Computed values

Compound	Symmetry	Case	Functional	Remark	Electron affinity (EA) [eV]
scandium oxyiodide	-	bromine at the iodine position (2-fold site) in a sheet, 12.5% Br	DFT-PBEsol	doubtful	3.80
Na3Ba3AsSb2	P-62m	(10-10) surface, 21.6 Å film	DFT-HSE06	-	2.05
Ca$_{2}$LuSbO$_{6}$	R$\bar{3}$	(11$\bar{2}$0) facet, 11.4 Å film	r2SCAN+D4	-	2.97
YTlSeTe	P$\bar{6}$m2	(11$\bar{2}$0) facet, 10.5 Å film	mBEEF	-	2.85
CsYCdBr$_{6}$	P312	(11$\bar{2}$0) facet, 7.2 Å film	DFT-PBEsol	-	3.34
GeSi3	I-42d	(110) surface, 15.5 Å film, hydrogen-capped	HSEsol+SOC	-	3.49
CdHgS$_{2}$	R3m	(11$\bar{2}$0) facet, 4.1 Å film	DFT (LDA)	-	3.89
AgOF	C2/m	(010) facet, 4.8 Å film	DFT (LDA)	-	5.84